First-principles data

| formula | symmetry | system | theory | remark | result |
|---|---|---|---|---|---|
| Fr₃KBr₄ | Cmmm | - | LAK | - | volume 47.3 Å3/atom |
| mu-Ta₆Ni₇ | - | - | PBEsol | - | volume 13.4 Å3/atom |
| Ta₅W(1 1 0) surface | P4/mmm | t_film = 6.9 Å | HSE06 | - | theoretical Eg 0.00 eV |
| Pd₅AuAl₆(0 0 1) surface | P2/m | t_film = 13.0 Å | PBEsol | - | surface energy per unit area 1.35 J/m2 |
| In₃GaAl₄As₈ | Pm | - | HSE06 | - | theoretical widest band gap in the vicinity of the Fermi level 1.544 eV; theoretical energy gap between occupied and unoccupied states 1.544 eV |
| TaW3S8 | Imm2 | - | r²SCAN+D3(BJ) | - | length of lattice vector a 3.209 Å; b lattice parameter 24.54 Å; lattice constant c 5.561 Å |
| Sc₃RuCoGa₄ | P-6 | - | MACE-MPA-0 (machine-learned potential) | - | formation energy per atom -0.62 eV/atom |
| Zr₃IrRhAuZn₃ | P3 | silver-for-iridium substitution (AgIr), substitution level 1/6 | r²SCAN | - | density of states within about 0.4 eV of the Fermi energy 0.590 states/eV per atom |
| Rb₂PbTe₂ | Ibam | neutral lead monovacancy (VPb), 30-atom supercell | r²SCAN | - | total spin magnetic moment of the cell 2 Bohr magnetons; maximum local spin moment 0.158 Bohr magnetons |
| Ru₂PtGa₃ | P4/mmm | - | HSE06 | - | density of states within about 0.4 eV of the Fermi energy 0.253 states/eV per atom |
| Mg₂ScAu₄Al | R-3m | neutral aluminum monovacancy (VAl), 32-atom host supercell, chemical potentials taken from the elemental phases | r²SCAN+SOC | doubtful: it includes the strain energy of another functional's geometry | ΔEf 1.38 eV |
| TiNiCo6 | Fm-3m | - | SCAN | doubtful | density of states within about 0.4 eV of the Fermi energy 0.655 states/eV per atom; electron spin polarization in an energy window around EF -67.38 %; maximum local spin moment 1.615 Bohr magnetons |
| Zn₂SnGeN₄ | I-4 | antimony-for-germanium substitution (SbGe), substitution level 1/5 | HSE06 | - | theoretical widest band gap in the vicinity of the Fermi level 1.596 eV; theoretical energy gap between occupied and unoccupied states 0.000 eV |
| antifluorite Mg2Ge | Fm-3m | (110) surface, 11.2 Å film | r²SCAN | - | surface energy per unit area 0.90 J/m2 |
| Cs₂BiF₆ | P-3m1 | neutral fluorine monovacancy (VF), 27-atom supercell | HSEsol | doubtful: the average over energy may be far from the value at the Fermi level itself, and can even change the other way | density of states within about 0.4 eV of the Fermi energy 0.019 states/eV per atom |
| MnCo₂(0 1 0) surface | Cmcm | t_film = 19.0 Å | mBEEF | doubtful: it includes the strain energy of another functional's geometry | surface energy per unit area 2.04 J/m2 |